Calculated properties

compound, symmetry, theory, auxiliary-field quantum Monte Carlo correction to the volume [%]
tetragonal BaSrZrTiN4, P4mm, AFQMC on the volume (against r2SCAN), -0.5